First-principles data

We ran r2SCAN on Ca3Cu4Zn4 (I-43m) and found that its shear modulus is 28 GPa and its Young modulus is 73 GPa. When SnC2O4 (C2/c) is calculated with r²SCAN+rVV10, the shear modulus is 10 GPa and the Young modulus is 25 GPa. We ran r2SCAN on Np2C3 (I-43d) and found that its shear modulus is 85 GPa and its Young modulus is 205 GPa. We ran r2SCAN on Laves phase Mg2Cu3Si and found that its shear modulus is 73 GPa and its Young modulus is 180 GPa. When Zr10Sn3Sb3 (P-62m) is calculated with r2SCAN, the shear modulus is 32 GPa and the Young modulus is 87 GPa. When LiBa2AlGe2 (Ibam) is calculated with r²SCAN+rVV10, the shear modulus is 24 GPa and the Young modulus is 59 GPa. We ran r²SCAN+rVV10 on MgPtGa4 (I4/mcm) and found that its shear modulus is 41 GPa and its Young modulus is 107 GPa. When Zr4CuO2 (Cmcm) is calculated with r2SCAN, the shear modulus is 82 GPa and the Young modulus is 211 GPa. When Pr4GaGe3 (Pmm2) is calculated with PBEsol, the shear modulus is 44 GPa and the Young modulus is 109 GPa. We ran r2SCAN on Cd5Se4S (P3m1) and found that its shear modulus is 15 GPa and its Young modulus is 42 GPa. We ran r2SCAN on Ti5TaN6 (C2/m) and found that its shear modulus is 194 GPa and its Young modulus is 481 GPa. When CsSm2CuS4 (Cmcm) is calculated with r²SCAN+rVV10, the shear modulus is 33 GPa and the Young modulus is 83 GPa. When TaGe (P213) is calculated with r2SCAN, the shear modulus is 99 GPa and the Young modulus is 253 GPa. When Mg3Rh4Al (Im-3m) is calculated with r2SCAN, the shear modulus is 83 GPa and the Young modulus is 210 GPa. We ran r2SCAN on Sc3S2 (R-3m) and found that its shear modulus is 46 GPa and its Young modulus is 118 GPa. When RbNa3Ag8 (R3m) is calculated with r2SCAN, the shear modulus is 19 GPa and the Young modulus is 50 GPa.